DFT results

With r²SCAN on r²SCAN+rVV10 geometries, we obtain for a C atom (in C2H6Al; bonded to 3 H and Al, and to Al of the surface) of reacted AlMe3 (split into C2H6Al (on Al and O) and CH3 (on Al)) on hydroxylated α-Al2O3(1-102), with 4.1 terminal OH and 4.1 bridging OH per nm² (coverage 0.82 per nm²) (remark: other products may be lower) a Bader atomic charge q(C) in the electronic ground state of -0.93 e, a Bader charge on C in the core-hole state, including the charge of the hole of -1.50 e and a change in adsorbate Bader electron population from the ground state to the core-hole state (overestimates electron transfer) of 0.16.
With optB88-vdW//rev-vdW-DF2, we obtain for RhCl(CO)₂ on Si-precovered Rh(211) (3.7 Si/nm²) (slab cell with a surface area of 1.07 nm²) (remark: the same calculation in rev-vdW-DF2 missed its lab check on clean surfaces; a bond is so stretched that an adsorbate may be little more than its pieces; a ligand is bound by another atom than usual; an adsorbed state may be short-lived; it may split as it lands) an adsorption energy E_ads (negative = bound) of -4.36 eV.
Calculations on the band of the Ge-N stretch of NH2 bonded to Ge (mixed with the wag of NH2 bonded to Ge; one mode per cell) at the reacting site after the step NH3(g) → NH2* + H* (at the two atoms of one dimer (bare Ge and bare Ge)) on otherwise H-covered Si(001)-2×1 (2.4 nm² cell) with r²SCAN+rVV10 (remark: not checked against measurements; the product may have lower forms) yield an IR band intensity per simulation cell (electric field along the surface normal) of 0.4 km/mol.
Calculations on an O atom (neighbours Ga at 1.88 Å (which has 4 O), Ga at 2.01 Å (5 O), In at 2.13 Å (5 O), In at 2.45 Å (5 O); 3.39 Å from the defect) at an O vacancy (charge 0; the missing O was bonded to 1 In, 1 Ga and 2 Zn; nearest metals In at 1.7 Å, Zn at 1.9 Å, Zn at 2.2 Å, Ga at 2.6 Å and In at 3.6 Å) in amorphous In-Ga-Zn-O (In:Ga:Zn = 3:2:1) (broadening = 1 eV, energy calibrated to expt. ZnO peak) with r²SCAN with half a core hole (remark: such values missed their lab check; a learned potential made the glass; includes a lasting rearrangement of the glass) yield an onset energy of the oxygen K-edge NEXAFS spectrum at the 0.25 Mb level of 532.34 eV, a centroid energy of the O K-edge absorption spectrum between 528 and 548 eV of 538.68 eV, a X-ray absorption peak energy Ep (O K edge, 1st of 4 peaks) of 534.1 eV, an O K-edge absorption peak energy (2nd of 4 peaks) of 535.7 eV, an energy of the 3rd of 4 absorption maxima at the oxygen K edge of 537.7 eV and a X-ray absorption peak energy Ep (O K edge, 4th of 4 peaks) of 546.4 eV.
Calculations on Pb at the Σ3 (111)[1-10] symmetric tilt grain boundary in fcc Cu (substituting for Cu on the boundary plane, one solute atom per 0.66 nm²) with DFT (r2SCAN) (remark: this method missed its lab check) yield a segregation energy ΔE_seg from a bulk Cu substitutional site (negative if bound) of 0.03 eV.
Calculations on a hafnium-for-molybdenum substitution in MoSi₂ (space group I4/mmm, No. 139) with optB86b-vdW on r²SCAN geometries (remark: not checked against measurements; may not be converged with the cell's size) yield a solution energy of Hf relative to bulk Hf and bulk Mo of 0.99 eV.
Calculations on an O atom (bonded to 2 Ga and 1 Zn; 3.13 Å from the defect) (the higher in shift of 2 such) at an O vacancy holding two H (charge +2; as one H on metal and a hydroxyl; the missing O was bonded to 2 Ga and 2 Zn; nearest metals Ga at 1.9 Å, Zn at 1.9 Å, Ga at 2.4 Å, Zn at 2.5 Å and Zn at 3.3 Å) in amorphous GaZnO_x (Ga/Zn = 2/1) with DFT (r2SCAN) (remark: not checked against measurements; a learned potential made the glass; without the cell's charged background, about 0.2 eV higher per unit of positive charge; with the core hole its sign may differ) yield an initial-state oxygen 1s core-electron binding energy minus its mean value in the film without defects of -0.26 eV and an O 1s binding energy shift in the initial-state approximation, relative to the same atom without the defect of -0.56 eV.
Calculations on a Ge dangling bond (backed by three Ge) near the interface of GeO2 on Ge(001) (0.9 Å into the Ge from interface 1, total charge 0, reaction: Ge-Cl + H2O → Ge-OH + HCl) with r²SCAN+rVV10 (remark: one path at one site in one model; the products have a lower arrangement; not checked against measurements) yield an ETS − EFS of 0.20 eV and a reaction energy of 0.77 eV.
Calculations on Rh on Hf's site in HfZrO4 (space group Pc) (net spin 1 μB at charge -2 and 0 μB at charge -3, in a metastable form at charge -3) with HISS (remark: a lower electronic state was found; one vibration describes it poorly; such barriers missed their lab check, and real ones can be far lower) yield an electron capture barrier Eb (classical, CCD, initial charge state q = -2) of 0.04 eV and a ΔEb for e⁻ capture (Marcus), initial charge state -2 of 0.03 eV.
With RPBE, we obtain for diffusion of the pair of substitutional S and a vacancy on Al sites along the coincidence interface of Al3Sc(111) with Ru(0001) (heterointerface cell of 3:13 surface cells at 16.1°, Ru lattice strained to fit by 2.7% and 2.7%) (remark: the same calculation in r2SCAN missed its lab check; an idealized interface) an E_segr vs the same defect in bulk Al₃Sc (<0 = bound) of -0.96 eV.
Calculations on the reaction Co(acac)3* → Co(CH3C(O)CHC(CH2)O)(acac)2* + H* on Si-terminated CoSi2(111) precovered with 4.0 CH3 per nm² (1.49 nm² cell, acac: acetylacetonate) with harmonic transition-state theory on rev-vdW-DF2 (remark: this method missed its lab check on clean surfaces' barriers; may be too fast, as any rise to the separated fragments isn't counted) yield a 200 °C forward rate constant, log10(k/s⁻¹) of 0.4, a 300 °C forward rate constant, log10(k/s⁻¹) of 2.5, a 400 °C forward rate constant, log10(k/s⁻¹) of 4.0 and a log10(sr) at 300 °C, with sr the reactive sticking coefficient without blocking by the layer of -10.6.
Calculations on a dangling bond on a Si atom bonded to three N, with Br added, near the interface of SiO₂ on Si₃N₄ (a-Si₃N₄ side of interface 1, d = 6.8 Å) with hybrid DFT (HSE06) (remark: one site in one model) yield a total spin magnetization in charge state 0 of 0.00 μB, a minimum bond length at the Br atom (Br–Si bond), charge state 0 of 2.253 Å and an atomic charge of Br in the intrinsic atomic orbital basis, charge state 0 of -0.18 e.
Calculations on the etch step (*Ge)2(*GeH)Ge(OH) + HF(g) + HF(g) → (*Ge)2GeF(OH) + *GeH2 + HF(g) (HF breaking the Ge-Ge dimer bond, with a second HF as the proton's relay) on Ge(100)-(2×1), with one OH and one H on each dimer, and every OH on the same side of the row (at the Ge that starts bonded to O at 1.80, Ge at 2.44, Ge at 2.45 and Ge at 2.51 Å, whose 2.51 Å bond breaks, 1.28 nm² cell) with r²SCAN+rVV10 yield a vibrational zero-point term in the energy of co-adsorption of both unreacted molecules of 0.18 eV and a ZPE(separated products) − ZPE(separated reactants) of 0.00 eV.
Calculations on an O atom (bonded to 2 Ga and 1 Zn; 3.23 Å from the defect) at an O vacancy (charge +2; the missing O was bonded to 2 Ga and 1 Zn; nearest metals Ga at 3.0 Å, Zn at 3.0 Å, Ga at 3.0 Å, Ga at 3.0 Å and Ga at 3.7 Å) in amorphous Ga-Zn oxide (Ga:Zn = 1:1) with DFT (r2SCAN) (remark: not checked against measurements; a learned potential made the glass; includes a lasting rearrangement of the glass; without the cell's charged background, about 0.2 eV higher per unit of positive charge; with the core hole its sign may differ) yield an initial-state oxygen 1s core-electron binding energy minus its mean value in the film without defects of 0.17 eV and an O 1s binding energy shift in the initial-state approximation, relative to the same atom without the defect of 0.31 eV.
Calculations on Co diffusion along the coincidence interface of Ru(0001) with β-Si3N4(0001) (periodic interface cell with 25:3 surface cells, 30° between the lattices, Si₃N₄ strain 2.6% × 2.6%) with DFT (PBEsol) (remark: the same calculation in r2SCAN missed its lab check; an idealized interface) yield an energy of Co in the substitutional position above its ground-state configuration there of 0.00 eV, an energy of the Co–vacancy complex on Ru sites above the most stable Co configuration there of 1.21 eV and a relative stability of the Co interstitial/interstitialcy (energy above the lowest-energy Co state there) of 1.60 eV.
Calculations on adsorbed Al(CH₃)₂I on the Al-terminated ZrAl₃(110) slab in the D0₂₃ structure with RPBE//rev-vdW-DF2 (remark: the same calculation in rev-vdW-DF2 missed its lab check; some starts fell apart, so it may be short-lived) yield an adsorption energy E_ads (negative = bound) of -0.55 eV and an energy of formation from Al(s), CH₄(g), HI(g) and H₂(g) of -0.20 eV.
Calculations on the first transition state in the aqueous cleavage of the Si-O bond of Si(OH)3-OSO2OH (a cluster model of SiO2 in sulfuric acid) by water (helped by NH3) (3 further explicit waters, etchant at 1 mol/L, associative path; at this point: Si-O forms) with ωB97M-V/SMD//B3LYP-D4 yield a WBI of the Si–O bond to the leaving group of 0.58, an intrinsic atomic orbital partial charge on the central silicon atom of 1.90 e, an IAO charge on the leaving O of -0.95 e and a Wiberg bond order (WBO) of the forming silicon–oxygen bond of 0.19.
With HISS, we obtain for the Sb-on-Si substitutional center near the interface of SiO₂ with the polar basal planes of 4H-SiC (1.3 Å from the SiO₂/4H-SiC(000-1) interface (C face, interface 2), on the SiC side, site bonded to 4 C) (remark: one site in one model; includes a wider rearrangement of the stack; not converged with the cell's size; the same calculation in HSE06 missed its lab check) an ε(+1/-1) − E_VBM, 4H-SiC of 2.67 eV.
With LAK on r²SCAN geometries, we obtain for a Ga atom (bonded to 4 O; to 5 O without the defect; 2.16 Å from the defect) at an O vacancy with two H 4.0 and 5.8 Å away (charge +2; as one H on metal and a hydroxyl; the missing O was bonded to 3 Ga; the metals nearest to the vacant site are Ga at 2.1 Å, Ga at 2.2 Å, Ga at 2.6 Å, Ga at 2.8 Å and Ga at 3.0 Å) in amorphous InGaO_x (In/Ga = 1/5) (remark: such values missed their lab check; a learned potential made the glass; includes a lasting rearrangement of the glass) a NQCC C_Q for Ga-71 of -22.0 MHz.
Calculations on a defect pair of a niobium-for-hafnium substitution and a carbon-for-oxygen substitution in monoclinic HfO₂ (space group P2₁/c, No. 14) (charge 0, spin 1/2, on the O site with 4 Hf at a mean 2.20 Å, about C1 symmetry, nucleus: O with 3 Hf at 2.14 to 2.24 Å and 1 Nb at 2.23 Å, 2.53 Å from the atom with the most spin) with hybrid DFT (HSE06) (remark: this charge is never the stable one) yield a spin-up minus spin-down p occupation in the atom's PAW sphere of 0.053 electrons.
Calculations on an N atom (in C4H14N2OZr; bonded to H, 2 C and Zr; donating an H bond to O) of the adsorbed product of the step O-Zr(NMe2)3* + H2O → O-Zr(NMe2)2(OH)* + HNMe2 (earlier: Zr(NMe2)4 binds at O-H and loses NMe2 as HNMe2) on Ta₂O₅ (amorphous, 4.7 surface OH per nm²) (surface coverage 0.79 nm⁻²) with r²SCAN+rVV10 (remark: one small patch, and a learned potential made the glass; the surface is metastable, as it has a lower form; one NMe2 had taken a further hydrogen beforehand, which the equation doesn't show; the product may have lower forms) yield a N-H bond distance of 1.03 Å, a N-C bond distance of 1.48 Å, a N-Zr bond distance of 2.35 Å, a length of the hydrogen bond donated to oxygen, measured between H and the acceptor of 2.00 Å and a height relative to the topmost heavy atom of the surface before adsorption of 0.4 Å.
With B3LYP-D4/C-PCM, we obtain for the aqueous cleavage of the Si-O bond of Si(CH3)2-O in the ring Si(CH3)2O(SiH2O)3 (a cluster model of a low-k organosilicate) by HF (3 further explicit waters, etchant at 1 mol/L, associative path) (remark: this method missed its lab check) a G(top) − G(bottom) at 25 °C for the two points that set the ωB97M-V barrier of 103.2 kJ/mol.
With rev-vdW-DF2 on r²SCAN+rVV10 geometries, we obtain for one NO molecule in amorphous SiO2 of low density (at one cell's bottleneck, in a ring of 8 Si and 8 O atoms, centred 2.39 Å from the nearest atom of the undisturbed glass, closest contact N to O 2.58 Å) (remark: not checked against measurements; the glass is a bond-switching model; the search can miss sites where the gas takes an electron or reacts) a percolation barrier for permeation through the glass, measured from the free gas of 0.41 eV and a diffusion activation energy ED (maximum along the most favourable pathway through the glass, measured from the most stable site) of 0.65 eV.
With PBE0-D3(BJ) on r²SCAN+rVV10 geometries, we obtain for the reaction Si-H + NH3 → Si-NH2 + H2 of one molecule with one Si-H bond in silicon-rich a-SiN:H ([H] = 13 at.%, cell composition Si₅₂N₅₆H₁₆) (at one 1.49 Å Si–H bond selected for a low transition-state energy, attacked Si coordinated by 2 H and 2 N, leaving H by 1 Si) (remark: the same calculation in r2SCAN+rVV10 missed its lab check on reaction energies; the glass is a bond-switching model) a reaction energy (relative to the gas-phase molecule and pristine glass, by-product in the gas phase, negative if exothermic) of -0.69 eV.